Computed values

[LDA] intermetallic CaSc4Zn5 [P4/mmm], (110) slab, 7.1 Å slab: work function = 3.82 eV
[HSE06] vanadium tungsten aluminum carbide (V3WAl2C2) [P3m1], (11-20) slab, 7.3 Å slab: work function = 3.84 eV